Calculated properties

reaction NiCl2* + SiI3* → NiCl* + SiClI3* on Ni-terminated δ-Ni2Si(100) (axes b < a < c)
functional: optB88-vdW//rev-vdW-DF2
remark: this method puts whole depositions too far uphill
reaction energy (each species adsorbed separately): 1.19 eV

Ru(0001) (clean surface), reaction HfCl4 → HfCl3* + Cl* at a full inhibitor layer of butylphosphonic acid (bound by BuPO3H2 → PC4H10O3* + ½ H2; 5.7 per nm²), A = 1.57 nm² per cell
functional: optB88-vdW//r2SCAN+rVV10
remark: not checked against measurements; includes a rearrangement of the surface; the inhibitors move aside, over an unknown barrier; the reference layer relaxed to a lower form
reaction energy (from the separated reactants to the adsorbed products): -0.31 eV

H atom transfer from adsorbed NH3 to the Si-terminated TaSi2(10-12) surface, leaving NH2*
functional: r2SCAN+rVV10//rev-vdW-DF2
remark: not checked against measurements
reaction energy (each species adsorbed separately): -0.84 eV

CH3CH(CH3)NC(CH3)N(ads) → CH3C(CH3)NC(CH3)N(ads) + H(ads) on the Cu(111) surface
functional: rev-vdW-DF2
remark: not checked against measurements
reaction energy (each species adsorbed separately): 0.44 eV

decomposition AlHCl* → AlCl* + H* over Al-terminated γ-TiAl(110)
functional: RPBE//rev-vdW-DF2
remark: this method puts whole depositions too far uphill
reaction energy (each species adsorbed separately): -0.42 eV

dissociation of adsorbed Al(N(CH3)2) into Al* and N(CH3)2* on Mo(110)
functional: optB88-vdW//rev-vdW-DF2
remark: this method puts whole depositions too far uphill
reaction energy (each species adsorbed separately): -0.12 eV

surface reaction NH3* + I* ⟶ NH2* + HI* on the Al/Co-terminated CoAl(110) slab
functional: r2SCAN+rVV10//rev-vdW-DF2
remark: not checked against measurements; the slab's lower magnetic state isn't used
reaction energy (each species adsorbed separately): 2.02 eV

amorphous SiO2 slab bearing 4.1 surface Si-CH3 groups per nm², reaction Ru(tmm)(CO)3 → RuC7H6O3(CH3)* (in which the surface's Si-C bond parts, with what it took from the surface in brackets; Ru(tmm)(CO)3 = tricarbonyl(trimethylenemethane)ruthenium), A = 1.45 nm² per cell
functional: HSE06-D3(BJ)//r2SCAN+rVV10
remark: not checked against measurements; may include the release of crowding strain; one patch of a glass that a learned potential made; the slab may have a lower form
reaction energy (from the separated reactants to the adsorbed products): 0.02 eV